When a neutral Ca monovacancy in Ca₂Pt₄Ga₃Al in P4̄m2, #115 (30-atom cell, from the pure elements) is calculated with HSE06 hybrid DFT (remark: doubtful: it includes the strain energy of another functional's geometry), the formation energy is 3.22 eV. When a neutral Ru vacancy (site 4 of 4) in Nb3Ru7Ir2 in P-4m2 (48-atom cell, from the pure elements) is calculated with DFT (PBEsol), the formation energy is 2.56 eV. We ran r2SCAN meta-GGA on a neutral Mg monovacancy (next to 8 Au and 6 Mg) in Mg₅Au₆Ga in C2/m, #12 (24-atom cell, from the pure elements) (remark: doubtful) and found that its formation energy is 1.59 eV. When a neutral Se vacancy (site 2 of 3) in In4Se3S in P-3m1 (48-atom cell, from the pure elements) is calculated with SevenNet-l3i5+D3(BJ) (machine-learned potential), the formation energy is 2.00 eV. When a neutral Ge-on-Rh antisite (12-fold site) in SrRh6Ge3Si in P-6m2 (33-atom cell, from the pure elements) is calculated with HSE06 hybrid DFT (remark: doubtful: it includes the strain energy of another functional's geometry), the formation energy is 1.53 eV. When a neutral C-on-N antisite (site 2 of 2) in Zr8Ge2C3N3 in P-3m1 (48-atom cell, from the pure elements) is calculated with r2SCAN+SOC (remark: doubtful: it includes the strain energy of another functional's geometry), the formation energy is 1.20 eV. When a neutral C monovacancy (next to 6 Ta) in HfTa₃C₂As₂ in P3m1, #156 (32-atom cell, from the pure elements) is calculated with r2SCAN+SOC, the formation energy is 2.12 eV. When a neutral Al-on-Pd antisite (next to 4 Pd and 8 Pt) in Pt4Pd3Al in I4/mmm (32-atom cell, from the pure elements) is calculated with PET-OMat-S (machine-learned potential), the formation energy is -2.27 eV. When a neutral Ge vacancy (site 1 of 5) in Zr4AlGe7 in C2 (48-atom cell, from the pure elements) is calculated with r2SCAN meta-GGA, the formation energy is 2.34 eV. We ran DFT-LDA on a neutral F monovacancy (site 4 of 6) in AuSb₂F₁₂ in P1̄, #2 (30-atom cell, from the pure elements) (remark: doubtful: it includes the strain energy of another functional's geometry) and found that its formation energy is 2.80 eV. When neutral Rh on the Cu site in Mg₄Rh₂AuCu in R3̄m, #166 (32-atom cell, from the pure elements) is calculated with HSE06 hybrid DFT (remark: doubtful: it includes the strain energy of another functional's geometry), the formation energy is -1.61 eV. When a neutral Se monovacancy (site 2 of 5) in a sheet of NbMo₄SSe₉ (30-atom cell, from the pure elements) is calculated with PET-OMat-S (machine-learned potential), the formation energy is 2.84 eV.